crystal, symmetry, case, functional, H2O adsorption energy using the regularized-restored SCAN (r²SCAN) functional [eV], NH3 adsorption energy using the regularized-restored SCAN (r²SCAN) functional [eV], r²SCAN relative adsorption energy ΔΔE_ads(H2O − NH3) [eV]
(110)-oriented cubic MoW3 surface, No. 225, -, DFT (r2SCAN), -0.70, -1.10, 0.401
(110)-oriented cubic CdNi6Y12 surface, No. 204, -, DFT (r2SCAN), -1.04, -0.98, -0.061
Ru3Ir, P63/mmc, (0001) surface, DFT (r2SCAN), -0.61, -1.15, 0.531
(115)-oriented tetragonal Al4MnNi15 surface, No. 123, -, DFT (r2SCAN), -0.52, -0.77, 0.255